At the a collision-limit estimate on ωB97M(2)//PBE0-D3(BJ) level, the gas-phase reaction Te(NH2)2 → Te(NH2) + NH2 (remark: not checked against measurements) shows an upper limit of log10 k∞ (k∞ in s⁻¹) at 200 °C of -7.8, an upper limit of log10 k∞ (k∞ in s⁻¹) at 300 °C of -3.3 and an upper limit of log10 k∞ (k∞ in s⁻¹) at 400 °C of -0.1. At the rev-vdW-DF2 level, H₂O on Si-terminated tetragonal MoSi₂(112) in the presence of preadsorbed oxygen (14.5 × 10¹⁴ atoms/cm²) (1.24 nm² cell) (remark: the surface itself rearranges; the layer has a lower arrangement that the search missed; may include a further rebuilding of the surface) shows a smallest bond length between O of the adsorbate and Si of the surface of 1.86 angstrom and a d_max(O-H) within the adsorbate of 1.04 angstrom. At the scalar-relativistic r2SCAN level, a single gas-phase pair of neutral Cr and Sr atoms (lowest electronic state found, head-on collision, by centre-of-mass energy) (remark: not checked against measurements) shows a minimum approach distance at an energy of 1000 eV of 0.574 angstrom and a minimum approach distance at an energy of 3000 eV of 0.3958 angstrom. According to r2SCAN-D4//ωB97X-D3(BJ), gaseous RuO2H2 (name: dihydridodioxoruthenium) (remark: not checked against measurements; the double hybrid and the other functionals disagree) has a vertical ionization potential of 10.83 eV. At the r2SCAN+rVV10 level, RuCp2 adsorbed on bare Co(0001) (coverage 1.19 per nm², intact) (remark: at best metastable, as a reacted form is lower in r2SCAN+rVV10) shows a shortest C_ads–Co_surf bond distance of 2.67 angstrom. According to r2SCAN+rVV10, a gain peak (mostly the antisymmetric C-H stretch of CH3 bonded to Si) in the infrared difference spectrum (after less before, reacting groups only, field normal to the surface, 20 cm-1 line width) of the step SiH3CH3(g) → SiH2CH3* + H* (at an adatom and the nearest rest atom (bare Si and bare Si)) on clean Si(111)-2×2 with adatoms (1.5 nm² cell) (remark: the product may have lower forms) has a harmonic wavenumber of 3105 cm^-1. At the HSE06-D3//r2SCAN+rVV10 level, dicobalt hexacarbonyl tert-butylacetylene adsorbed on bare monoclinic HfO2(-111) (coverage 0.76 per nm², intact) (remark: not checked against measurements; at best metastable, as a reacted form is lower in r2SCAN+rVV10) shows an adsorption energy (negative if bound) of -2.04 eV. At the harmonic transition-state theory on RPBE//rev-vdW-DF2 level, the elementary step AlClF₂* → AlClF* + F* at the Al/Ni-terminated (110) surface of NiAl shows a log10 kf(200 °C) in s⁻¹ of 5.6, a log10 kf(300 °C) in s⁻¹ of 6.9, a log10 kf(400 °C) in s⁻¹ of 7.9, a log₁₀(k_−1/s⁻¹), reverse step, per site with θ = 1 for each reacting adsorbate, T = 300 °C of 11.1 and a log10 γ at 300 °C, γ = reaction probability per gas-surface collision of -0.8.